Calculated properties

Within r2SCAN, η-AuSn4 (Ccce) (+0.8% uniaxial strain along [001]) is found to have a longest center-to-vertex distance in the Au coordination polyhedron of 2.907 Å and an average strain perpendicular to the loading direction of -0.224 %.